First-principles data

- ZnRhMgSr [R3m]: r2SCAN Sr 4d contribution to N(E_F) in states per eV per Sr atom 0.47, Rh 4d contribution to N(E_F) in states per eV per Rh atom 0.41, Zn 3d contribution to N(E_F) in states per eV per Zn atom 0.011
- CsPrS2 [P63/mmc]: HSE06 (remark: 4f levels left out) calculated E_g 3.08 eV
- Pr3AsS5Cl2 [Cc]: r2SCAN effective mass of electrons 1.80 m_e
- RhCoFe6 [P4/mmm]: r2SCAN ε_2 at 3 eV excluding the intraband (Drude) term 15, ε_2 at 5 eV excluding the intraband (Drude) term 6.2
- NbTaSi [Fmmm]: r2SCAN average atomic basin volume of tantalum from Bader analysis 16.6 Å³, average atomic basin volume of niobium from Bader analysis 15.5 Å³, average atomic basin volume of silicon from Bader analysis 16.3 Å³
- PdNi3O6 [R3]: r2SCAN+U net magnetic moment μ 0.40 μB per atom
- BeCs2GeSe4 [Fddd]: r2SCAN+rVV10 mean atomic volume 31.9 Å³/atom
- IrTi3S8 [R-3m]: r2SCAN+rVV10 Ti 3d orbital occupancy per atom 2.7, Ir 5d orbital occupancy per atom 7.4, iridium 5d band centre (filled states only, Fermi level at zero) -3.23 eV, S 3p orbital occupancy per atom 4.5, sulfur 3p band centre (filled states only, Fermi level at zero) -2.99 eV
- Ga4Ba5Te4S7 [Imm2]: r2SCAN+rVV10 shifted to the HSE06 gap a-axis refractive index at 589 nm 2.87, refractive index at 589 nm for light polarized along b 2.62, n_c(589 nm) 2.49
- Au5InSb2 [P21/m]: r2SCAN DOS at E_F with SOC 0.30 per eV per atom
- KLiAg2I4 [I222]: r2SCAN+rVV10 average atomic basin volume of potassium from Bader analysis 22.6 Å³, average atomic basin volume of lithium from Bader analysis 4.0 Å³, average atomic basin volume of silver from Bader analysis 23.9 Å³, average atomic basin volume of iodine from Bader analysis 48.1 Å³
- CuCaSr3 [Pm-3m]: r2SCAN Sr–Cu nearest-neighbor distance 3.04 Å, Sr–Ca nearest-neighbor distance 4.30 Å